Simulation summary

formula & symmetry & case & theory & remark & highest zone-center phonon [cm-1] \\
\hline
tetragonal WTaGeSi3 & P4mm & +0.8% biaxial strain in the (100) plane & r²SCAN & without LO-TO splitting & 378 \\
rhombohedral AuK2Cs3Sb2 & R-3m & +2.4% biaxial strain in the (0001) plane, other dimensions held & PBEsol & without LO-TO splitting & 164 \\
Cd3STe2 & Imm2 & - & PBEsol & without LO-TO splitting & 265 \\
Z-phase CrTaN & - & -0.5% biaxial strain in the (100) plane & MACE-MPA-0 (machine-learned potential) & without LO-TO splitting & 409 \\
rhombohedral Co3PdSi4 & R3 & - & PBEsol & without LO-TO splitting & 411 \\
rhombohedral V3TaHf2N6 & R32 & - & SevenNet-l3i5 (machine-learned potential) & without LO-TO splitting & 781 \\
hexagonal InTi5 & P-62m & +1% biaxial strain in the (0001) plane, other dimensions held & PBEsol & without LO-TO splitting & 244 \\
orthorhombic GaY & Cmcm & - & PBEsol & without LO-TO splitting & 205 \\
VMo2W3 & P4/mmm & - & HSE06 & without LO-TO splitting & 339 \\
orthorhombic Al4Cu2Ir & Cmmm & - & r²SCAN & without LO-TO splitting & 396 \\
trigonal Mn3Mg3Se4Te2 & P3m1 & +3% biaxial strain in the (0001) plane, other dimensions held & PBEsol & not the ground state; without LO-TO splitting & 283 \\
rhombohedral ordered Mg0.25Cd0.75Se0.25Te0.75 & R3m & +2.4% shear strain between [11-20] and [0001] & PBEsol & without LO-TO splitting & 249 \\